Calculated properties

crystal; symmetry; theory; result; lab value
GdAuTe2; P-421m; r2SCAN+rVV10; "volumetric mass density 8.80 g/cm3; E_compound − E_competing phases 59 meV/atom; E_coh 4.27 eV per atom"; -
cubic Sr6ZrO8; Fm-3m; r2SCAN; "volumetric mass density 4.74 g/cm3; E_compound − E_competing phases 19 meV/atom; E_coh 5.77 eV per atom"; -
trigonal Ru3ZnSi2; P-3m1; r2SCAN; "volumetric mass density 9.34 g/cm3; E_compound − E_competing phases 1 meV/atom; E_coh 5.45 eV per atom; density of states at the Fermi level 0.55 per eV per atom"; -
tetragonal RbCd4P3; P4/mmm; r2SCAN+rVV10; "volumetric mass density 5.24 g/cm3; E_compound − E_competing phases 24 meV/atom; E_coh 2.36 eV per atom"; -
triclinic Ni7PdSn8; P-1; r2SCAN; "volumetric mass density 8.75 g/cm3; E_compound − E_competing phases 10 meV/atom; E_coh 4.16 eV per atom; density of states at the Fermi level 0.46 per eV per atom"; -
tetragonal Ga4GeSb2Te; I-42m; r2SCAN+rVV10; "volumetric mass density 5.49 g/cm3; E_compound − E_competing phases 5 meV/atom; E_coh 3.25 eV per atom"; -
rhombohedral La4N3H; R-3m; r2SCAN; "volumetric mass density 6.70 g/cm3; E_compound − E_competing phases 22 meV/atom; E_coh 5.35 eV per atom; density of states at the Fermi level 0.47 per eV per atom"; -
orthorhombic YCrB4; Pbam; PBEsol; "volumetric mass density 5.35 g/cm3; E_compound − E_competing phases -86 meV/atom"; density = 5.14 g/cm³ (YCrB4 type)
monoclinic CaBi4S7; C2/m; r2SCAN+rVV10; "volumetric mass density 5.97 g/cm3; E_compound − E_competing phases 13 meV/atom; E_coh 3.61 eV per atom"; -
monoclinic SnGeS3; P21/c; r2SCAN+rVV10; "volumetric mass density 3.90 g/cm3; E_compound − E_competing phases -5 meV/atom; E_coh 3.80 eV per atom"; density = 3.879 g/cm³ (monoclinic, calculated from X-ray cell)
trigonal Cs2PtC2; P-3m1; r2SCAN; "volumetric mass density 5.40 g/cm3; E_compound − E_competing phases -45 meV/atom"; -
NaV2O4; C2/c; r2SCAN+U; "volumetric mass density 3.77 g/cm3; E_compound − E_competing phases 37 meV/atom"; -
melilite-type La2Be2GeO7; -; r2SCAN; "volumetric mass density 5.45 g/cm3; E_compound − E_competing phases -21 meV/atom; E_coh 6.37 eV per atom"; -
monoclinic Pb3WO6; C2/c; r2SCAN+rVV10; "volumetric mass density 9.15 g/cm3; E_compound − E_competing phases 7 meV/atom; E_coh 5.26 eV per atom"; -
Ag6SnWS8; F-43m; r2SCAN; "volumetric mass density 4.93 g/cm3; E_compound − E_competing phases 41 meV/atom; E_coh 3.56 eV per atom"; -
cubic ScPd; Fm-3m; r2SCAN; "volumetric mass density 6.34 g/cm3; E_compound − E_competing phases 302 meV/atom; E_coh 4.67 eV per atom; density of states at the Fermi level 0.77 per eV per atom"; -
TcNi2; Immm; r2SCAN; "volumetric mass density 10.26 g/cm3; E_compound − E_competing phases 70 meV/atom; E_coh 5.15 eV per atom; density of states at the Fermi level 0.70 per eV per atom"; -
monoclinic GaSiO3; C2/c; r2SCAN+rVV10; "volumetric mass density 4.38 g/cm3; E_compound − E_competing phases 178 meV/atom; E_coh 5.65 eV per atom"; -
rhombohedral YInTe3; R3m; r2SCAN+rVV10; "volumetric mass density 5.52 g/cm3; E_coh 3.93 eV per atom"; -
tetragonal Hf2NbSi2; P4/mbm; r2SCAN; "volumetric mass density 9.75 g/cm3; E_compound − E_competing phases -30 meV/atom; E_coh 6.56 eV per atom; density of states at the Fermi level 0.34 per eV per atom"; -
tetragonal CaLa3Si8; P-4m2; r2SCAN; "volumetric mass density 4.36 g/cm3; E_compound − E_competing phases 3 meV/atom; E_coh 4.90 eV per atom; density of states at the Fermi level 0.38 per eV per atom"; -
Zr2Ni6Cu; C2/m; r2SCAN; "volumetric mass density 8.64 g/cm3; E_compound − E_competing phases 29 meV/atom; E_coh 5.16 eV per atom; density of states at the Fermi level 0.69 per eV per atom"; -
Zr2Sb; I4/mmm; r2SCAN; "volumetric mass density 7.42 g/cm3; E_compound − E_competing phases -26 meV/atom; E_coh 5.37 eV per atom; density of states at the Fermi level 0.63 per eV per atom"; -
InAlTe3; Cc; r2SCAN+rVV10; "volumetric mass density 5.13 g/cm3; E_compound − E_competing phases -1 meV/atom; E_coh 3.25 eV per atom"; -
cubic Mn3Cu13; Im-3m; r2SCAN; "volumetric mass density 8.47 g/cm3; E_compound − E_competing phases 40 meV/atom; E_coh 3.76 eV per atom; density of states at the Fermi level 0.40 per eV per atom"; -
cubic NaAuSb; F-43m; r2SCAN; "volumetric mass density 7.94 g/cm3; E_compound − E_competing phases 73 meV/atom; E_coh 2.70 eV per atom; density of states at the Fermi level 0.47 per eV per atom"; -
Cu2HgSiS4; Pmn21; r2SCAN+rVV10; "volumetric mass density 5.30 g/cm3; E_compound − E_competing phases -5 meV/atom; E_coh 3.76 eV per atom"; density = 5.218 g/cm³ (wurtz-stannite, 300 K, X-ray)
monoclinic gadolinium tungstate; -; r2SCAN; "volumetric mass density 7.45 g/cm3; E_compound − E_competing phases -14 meV/atom; E_coh 6.72 eV per atom"; density = 7470 kg/m³
hexagonal Li5Sr2Al5; P-6m2; r2SCAN+rVV10; "volumetric mass density 2.19 g/cm3; E_compound − E_competing phases 3 meV/atom; E_coh 2.77 eV per atom; density of states at the Fermi level 0.29 per eV per atom"; -
hexagonal Gd6RuBi2; P-62m; r2SCAN; "volumetric mass density 9.42 g/cm3; E_compound − E_competing phases -24 meV/atom; E_coh 4.54 eV per atom"; -
orthorhombic PbHo2O2; Cmcm; HSE06; "volumetric mass density 9.27 g/cm3; E_compound − E_competing phases -39 meV/atom"; -
hexagonal Mg2Cu3Ge; P63/mmc; r2SCAN; "volumetric mass density 5.96 g/cm3; E_compound − E_competing phases -36 meV/atom; E_coh 3.38 eV per atom; density of states at the Fermi level 0.21 per eV per atom"; -